Calculated properties

Compound & System & Method & Remark & Isotropic ²⁹Si hyperfine coupling a [MHz] & Axial ²⁹Si hyperfine coupling b (A∥ = a + 2b) [MHz] \\
\hline
4H-silicon carbide & substitutional Be on the Si site neighboring F at an interstitial site, 4H polytype, charge 0, spin 1/2, on the hexagonal site of Si, about Cs symmetry, nucleus: Si with 4 C at 1.88 to 1.89 Å, 4.54 Å from the atom with the most spin & PBEsol on HSE06 geometries & the isotropic part lacks core polarization & -7.89 & -1.71 \\